Computed values

fluorinated monoclinic ZrO2(-111), with 18.0 F per nm², reaction Zr(OCH3)* + F* + CH3OH(g) → Zr(OCH3)2* + HF(g) at a top Zr atom (originally bonded to 6 F; already out on the surface, 6.4 Å from its lattice site), in a rebuilt form of the surface, 1.33 nm² cell by RPBE//r2SCAN+rVV10 (remark: not checked against measurements; includes a rearrangement of the surface; the surface has many rebuilt forms, and lower ones may exist; the surface is metastable, as it has a lower form) → ligand-uptake reaction energy 0.56 eV